Calculated properties

WCrSi4 (#12) by LDA => DOS within ~0.4 eV of E_F 0.183 states/eV per atom
Pt2SSe3 (#156) by PBE+D3(BJ) => DOS within ~0.4 eV of E_F 0.227 states/eV per atom
YHfFe4 (#216), neutral Fe-site vacancy, 24-atom simulation cell by PBEsol => DOS within ~0.4 eV of E_F 0.992 states/eV per atom, degree of spin polarisation around E_F -14.23 %, M_tot per cell 21.31 μ_B, largest local spin magnetic moment μ_spin 1.761 μ_B
W4Ge3Si5 (Amm2), Mo substituting for W (next to 2 Ge and 8 Si), 25% Mo by rSCAN => DOS within ~0.4 eV of E_F 0.130 states/eV per atom
CuO (copper monoxide) (#131), N dopant on an O site, substituted fraction x = 1/16 by PBEsol => DOS within ~0.4 eV of E_F 0.538 states/eV per atom
Pt2GeSi (#6) by r2SCAN => DOS within ~0.4 eV of E_F 0.237 states/eV per atom
W3SiC4 (#215) by PBE => DOS within ~0.4 eV of E_F 0.519 states/eV per atom, maximum phonon frequency at Γ (simulation cell) 725.4 cm-1, mixing energy relative to SiC and WC in the F-43m structure 155.4 meV atom⁻¹
LiHg3 (#194), +1.2% biaxial strain in the (0001) plane by PBE => DOS within ~0.4 eV of E_F 0.283 states/eV per atom
Mo3ReTe8 (#25), Sb dopant on a Te site (site 4 of 4), Sb doping level: 12.5% by rVV10 => DOS within ~0.4 eV of E_F 0.540 states/eV per atom
Hf2Ti2CN3 (R-3m), neutral N vacancy (next to 6 Ti), 32-atom cell by PBEsol => DOS within ~0.4 eV of E_F 0.338 states/eV per atom
Sn4C3Ge (#160), neutral Sn-on-Ge antisite, 32-atom simulation cell by r2SCAN => DOS within ~0.4 eV of E_F 0.173 states/eV per atom
SrRuO3 (monostrontium ruthenate) (#63), neutral Ru-site vacancy, 30-atom simulation cell by LDA => DOS within ~0.4 eV of E_F 0.679 states/eV per atom